Simulation summary

| compound | space group | system | method | result |
|---|---|---|---|---|
| Ge₃Si₃N₈ | R3, #146 | selenium at the nitrogen position (SeN) (next to 3 Si), on 1 of 16 sublattice sites | DFT-PBEsol | a 9.643 Å; unit-cell edge length c 5.800 Å; average of the 3 shortest interatomic distances from the doping site 2.292 Å; relative change in volume per atom 6.515 % |
| Hg₈S₅Se₃ | P3m1, #156 | - | DFT-PBEsol | a 4.224 Å; unit-cell edge length c 27.66 Å |
| CdMgTe₂ | P3m1, #156 | biaxially strained by +1.6% in the (0001) plane | DFT-PBEsol | a 4.649 Å; unit-cell edge length c 7.361 Å |
| In4Ga3As7 | Cm | Cd substituting for Ga (site 3 of 3), 1 in 9 | DFT-PBEsol | a 7.263 Å; b-axis length 4.191 Å; unit-cell edge length c 24.03 Å; average of the 4 shortest interatomic distances from the doping site 2.630 Å; relative change in volume per atom 0.625 % |
| PtS₂ | - | nanosheet | DFT-PBEsol | a 3.534 Å; mean nearest-neighbour distance 2.378 Å; thickness between the outermost atoms 2.442 Å; mean S–neighbor distance (3 nearest neighbors) 2.378 Å |
| Zn₅Ga | P-6m2, #187 | aluminum at the zinc position (AlZn) (site 2 of 3), doped with 5% aluminum | DFT-PBEsol | a 2.709 Å; unit-cell edge length c 14.02 Å; average of the 12 shortest interatomic distances from the doping site 2.738 Å; relative change in volume per atom 0.980 % |
| ScAlN₂ | P4/mmm, #123 | biaxially strained by +2% in the (001) plane | DFT-PBE | a 3.124 Å; unit-cell edge length c 4.293 Å |
| SrCaF₄ | P4/mmm, #123 | - | DFT-PBEsol | a 3.946 Å; unit-cell edge length c 5.617 Å; mass density 3.866 g/cm3; mean nearest-neighbour distance 2.397 Å; mean Ca–neighbor distance (8 nearest neighbors) 2.384 Å |
| ZrHfSi2O8 | Cmmm | - | DFT-PBE | a 6.410 Å; b-axis length 6.600 Å; unit-cell edge length c 5.965 Å; mass density 5.973 g/cm3; mean nearest-neighbour distance 1.870 Å; mean Zr–neighbor distance (6 nearest neighbors) 2.080 Å |
| Zr₁₀Sn₇ | P-31m, #162 | - | DFT-PBEsol | a 8.583 Å; unit-cell edge length c 5.870 Å |
| InGa2N3 | P3m1 | - | DFT-PBEsol | a 3.293 Å; unit-cell edge length c 16.22 Å |
| Ag₂CuSn | Pmm2, #25 | gold at the copper position (AuCu), doped with 25% gold | DFT-r2SCAN | a 4.675 Å; b-axis length 5.999 Å; unit-cell edge length c 5.052 Å; average of the 12 shortest interatomic distances from the doping site 2.952 Å; relative change in volume per atom 2.248 % |